When the etch step (*Si)(*SiF)SiF2 + HF(g) → (*SiF)SiF3 + *SiH (HF breaking the Si-Si back bond; once the site has reacted with 1 F2) on Si(110) with a monolayer of F (one on each outermost Si atom) (in-plane cell area of 1.25 nm²) is calculated with r2SCAN+rVV10, the change in the cell's outward dipole (with the products adsorbed, from the surface before the step) is -0.04 e Å.

When the complex formed by a H interstitial and a H interstitial (H<sub>i</sub>–H<sub>i</sub>) in bixbyite Y<sub>2</sub>O<sub>3</sub> (energetically preferred configuration in each charge state) is calculated with r²SCAN (remark: not checked against measurements), the relaxation volume (charge 0) is 5.3 Å³, the slope of the formation energy with tensile biaxial strain in the (001) plane (charge 0, minimum over orientations) is -65 meV/%, the slope of the formation energy with tensile biaxial strain in the (001) plane (charge 0, maximum over orientations) is -15 meV/%, the slope of the formation energy with tensile strain under uniaxial stress along [110] (charge 0, minimum over orientations) is -46 meV/% and the slope of the formation energy with tensile strain under uniaxial stress along [110] (charge 0, maximum over orientations) is -1 meV/%.

When the aqueous reaction CH3C(O)OOH + GeH2(OH)(SnH3) → CH3COOH + GeH2(OH)(OSnH3) (undissociated molecules at 1 mol/L in pure water, no explicit solvent) is calculated with PBE0-D3(BJ)/SMD//B3LYP-D4 (remark: checked against only a few measurements), the Gibbs energy of reaction at 25 °C is -342.7 kJ/mol.

We ran HSE on wurtzite AlN with Mg on 4.17% of the cation sites and Sn on 4.17% of the cation sites (stress-free, one quasi-random Al44Mg2Sn2N48 cell) and found that its longitudinal sound speed along c at open circuit is 10.58 km/s.

When Ru(EtCp)2 adsorbed on bare θ-TaN(0001), ending in Ta (molecular adsorbate, areal density 1.12 nm⁻²) is calculated with r2SCAN+rVV10 (remark: the program warned about an electronic state; partly dissociated, with a bond stretched by over 18%; the surface is metastable, as it has a lower form; at best metastable, as a reacted form is lower in r2SCAN+rVV10), the net Bader charge on the adsorbate is -2.46 e and the work function change on adsorption is -2.32 eV.

When hydrolysis of the Ge–Ge bond in the SiGe cluster model Ge(SiH<sub>3</sub>)<sub>2</sub>(OH)-GeH<sub>3</sub> in aqueous solution (extra explicit H2O: 3, medium: pure water, mechanism: associative) is calculated with ωB97M-V/SMD//B3LYP-D4 (remark: this method missed its lab check; ωB97M-V's barriers for Ge and SiGe are far above those from measured etch rates), the gas-phase electronic part of the Gibbs energy barrier at 25 °C is 130.7 kJ/mol, the continuum solvation part of the Gibbs energy barrier at 25 °C is -33.8 kJ/mol, the zero-point part of the Gibbs energy barrier at 25 °C is 1.7 kJ/mol, the thermal enthalpy part of the Gibbs energy barrier at 25 °C is -3.1 kJ/mol and the entropic (-TΔS) part of the Gibbs energy barrier at 25 °C is 49.8 kJ/mol.

When NH2NH adsorbed on Ir(111) precovered with 1.9 (MeCp) per nm² (1.61 nm² cell) is calculated with rev-vdW-DF2 (remark: this method missed its lab check on clean surfaces; the clean surface's cell may differ in width), the change in adsorption energy from the clean surface (positive if weaker) is 0.53 eV.

When Zn(C<sub>2</sub>H<sub>5</sub>)<sub>2</sub> on Mo(110) is calculated with detailed balance with unit sticking on RPBE//rev-vdW-DF2 (remark: the same calculation in rev-vdW-DF2 missed its lab check on binding energies; some starts fell apart, so it may be short-lived), the log10 of the desorption rate constant in s⁻¹ (200 °C) is 12.2, the log10 of the desorption rate constant in s⁻¹ (300 °C) is 13.0 and the log10 of the desorption rate constant in s⁻¹ (400 °C) is 13.5.

When the decomposition of surface-bound Al(CH<sub>3</sub>)F<sub>2</sub> to surface-bound Al(CH<sub>3</sub>)F and fluorine adatom on Rh(211) is calculated with optB88-vdW//rev-vdW-DF2 (remark: the same calculation in rev-vdW-DF2 missed its lab check), the activation barrier from the adsorbed reactant is 0.97 eV and the energy of the transition state relative to the gas-phase reactant is -0.89 eV.

We ran r²SCAN on a Ga vacancy with added 2 H near the interface of amorphous Al2O3 on amorphous InGa3Zn2O8 (2.2 Å into the amorphous InGa3Zn2O8 from interface 1) (remark: one site in one model; this method missed its lab check) and found that its O-H bond length (charge state -1) is 0.973 Å, its harmonic O-H stretch wavenumber (charge state -1) is 3587 cm-1, its anharmonic O-H stretch wavenumber (charge state -1) is 3364 cm-1, its harmonic O-D stretch wavenumber (charge state -1) is 2611 cm-1 and its anharmonic O-D stretch wavenumber (charge state -1) is 2493 cm-1.

We ran rev-vdW-DF2//r2SCAN+rVV10 on an inhibitor layer of 1,3-diisopropylimidazol-2-ylidene (bound by IiPr → C9H15N2* + ½ H2) on bare ruthenium(0001) (supercell area of 1.57 nm²) (remark: r2SCAN+rVV10 missed its lab check on layers' densities and losses) and found that its reaction energy per added molecule (from 0 to 0.6 per nm²) is -2.40 eV, its reaction energy per added molecule (from 0.6 to 1.3 per nm²) is -2.01 eV and its reaction energy per added molecule (from 1.3 to 1.9 per nm²) is -1.07 eV.

When CH<sub>3</sub>C(C)(CH<sub>2</sub>)NH<sub>2</sub>* dissociation to CH<sub>3</sub>C(C)CH<sub>2</sub>* + NH<sub>2</sub>* on β-Mo<sub>2</sub>N(001) (Mo/N termination) is calculated with rev-vdW-DF2, the C-N distance in the transition state (breaking bond) is 2.31 Å, the magnitude of the transition state's imaginary frequency (rigid slab) is 366 cm-1, the net Bader charge on the adsorbate in the transition state is -1.37 e and the zero-point correction to the forward barrier is -0.16 eV.

When S substituting for O (S<sub>O</sub>) in bixbyite In<sub>2</sub>O<sub>3</sub> (charge +3, spin 1/2, about C1 symmetry, nucleus: O with 4 In at 2.20 to 2.26 Å, 2.78 Å from the atom with the most spin) is calculated with HSE (remark: this charge is never the stable one), the principal ¹⁷O hyperfine value (smallest in size) is 1.62 MHz, the principal ¹⁷O hyperfine value (middle in size) is 1.64 MHz, the principal ¹⁷O hyperfine value (largest in size) is -63.0 MHz and the core-polarization part of the isotropic ¹⁷O hyperfine coupling is 18.9 MHz.

We ran GGA-PBEsol on CsCu<sub>4</sub>Se<sub>3</sub> (space group No. 123) (structure optimized with r2SCAN) and found that its ballistic conductance per area (across the (001) plane) is 0.0775 ×10¹⁵ S/m², its ballistic conductance per area (across the (100) plane) is 0.275 ×10¹⁵ S/m², its ballistic conductance per area (across the (110) plane) is 0.264 ×10¹⁵ S/m², its ballistic conductance per area (across the (101) plane) is 0.261 ×10¹⁵ S/m² and its ballistic conductance per area (across the (111) plane) is 0.258 ×10¹⁵ S/m².

When electron-impact cracking of GeF<sub>2</sub>Br<sub>2</sub> gas to GeFBr<sub>2</sub>⁺ + F + 2e⁻ is calculated with CCSD(T)//ωB97X-D3(BJ) (remark: not checked against measurements), the thermochemical threshold energy at 0 K is 13.68 eV.

We ran HSE on B on Si's site in zinc-blende GeSi (space group F-43m) (remark: not checked against measurements) and found that its highest stable charge is 0.00 e and its lowest stable charge is -1 e.

We ran rev-vdW-DF2 on the reaction CH2NH* → CH2* + NH* on Si-terminated CoSi2(111) (remark: this method missed its lab check; the barrier may be too low, as DFT didn't follow the whole path) and found that its activation barrier from the adsorbed reactant is 1.10 eV and its energy of the transition state relative to the gas-phase reactant is -0.52 eV.

We ran ωB97M-V/SMD//B3LYP-D4 on the wet-etch step in which aqueous OH⁻ breaks the Si-H bond in silicon native oxide (modeled as the cluster Si(OSiH<sub>3</sub>)<sub>2</sub>(SiH<sub>3</sub>)-H) (3 added explicit waters, c(etchant) = 1 mol/L, along the associative path) (remark: this method missed its lab check) and found that its Gibbs energy barrier at 25 °C (largest rise from the reactants or any minimum reached first) is 37.0 kJ/mol, its log10 of the Eyring rate per bond in s⁻¹ (25 °C, 1 mol/L of etchant) is 6.3 and its log10 of the second-order Eyring rate constant per bond in L mol⁻¹ s⁻¹ (25 °C, dilute limit) is 6.3.

When the gas-phase ion-pair formation e⁻ + Me2O → CH2OMe⁺ + H⁻ + e⁻ (parent molecule: dimethyl ether) is calculated with ωB97M-V//ωB97X-D3(BJ) (remark: not checked against measurements), the thermochemical threshold energy at 0 K is 10.22 eV.

We ran HSE on an O vacancy holding one H in amorphous In-Ga-Zn oxide (In:Ga:Zn = 4:1:1) (Fermi level at the conduction band minimum, against ½O2 and ½H2) (remark: a learned potential made the glass; not checked against measurements; some of its traps are shallow in r2SCAN, and may ionise in a larger cell) and found that its standard deviation over sites of the formation energy (charge -1) is 0.48 eV.

We ran transition-state theory on ωB97M(2)//PBE0-D3(BJ) on the gas-phase reaction ReO3(OiPr) → ReO3H + Me2CO (remark: not checked against measurements) and found that its log10 of the high-pressure rate constant in s⁻¹ (200 °C) is -10.2, its log10 of the high-pressure rate constant in s⁻¹ (300 °C) is -6.1 and its log10 of the high-pressure rate constant in s⁻¹ (400 °C) is -3.3.

We ran r2SCAN + T-matrix and Boltzmann transport on Y substituting for Ga (Y<sub>Ga</sub>) in ZnInGaO<sub>4</sub> (space group No. 160) (ordered supercell, charge state 0, isotropic average) (remark: this method missed its lab check; the real, disordered material conducts heat much less well) and found that its lattice thermal conductivity at 300 K (1e17 defects/cm³) is 24.8 W/(m K), its lattice thermal conductivity at 300 K (1e18 defects/cm³) is 24.7 W/(m K), its lattice thermal conductivity at 300 K (1e19 defects/cm³) is 24.4 W/(m K), its lattice thermal conductivity at 300 K (1e20 defects/cm³) is 22.3 W/(m K) and its lattice thermal conductivity at 300 K (1e21 defects/cm³) is 16.0 W/(m K).

When RuSi (space group No. 221) is calculated with r²SCAN (remark: not checked against measurements), the bulk ballistic conductance per area at 300 K (along [1-10]) is 0.431 ×10¹⁵ S/m².

When wurtzite ZnO with Mg on 16.7% of the cation sites (stress-free, one quasi-random Zn40Mg8O48 cell) is calculated with r2SCAN+rVV10 (remark: this method missed its lab check), the optical permittivity perpendicular to c is 3.97 and the optical permittivity along c is 4.04.